Computed values

1. ZnO, As at the Zn position, charge +2, spin 1/2, about C3v symmetry, nucleus: Zn with 4 O at 1.96 to 2.03 Å, 5.13 Å from the atom with the most spin: r²SCAN on HSE06 geometries (remark: this charge is never the stable one) quadrupole coupling eQVzz/h of ⁶⁷Zn 10.3 MHz, net spin on the atom (in its Voronoi cell) 0.003 electrons
2. monoclinic InGaZnO4 (P2/m, no. 10), Pt at the Ga position, Ga and Zn ordered in rows, charge +2, spin 1/2, about C1 symmetry, nucleus: Zn with 4 O at 1.94 to 2.10 Å, 3.51 Å from the atom with the most spin: hybrid DFT (HSE06) quadrupole coupling eQVzz/h of ⁶⁷Zn 27.4 MHz, field-gradient asymmetry η 0.26, net spin on the atom (in its Voronoi cell) 0.009 electrons, net p spin on the atom (in its PAW sphere) 0.003 electrons, net d spin on the atom (in its PAW sphere) 0.007 electrons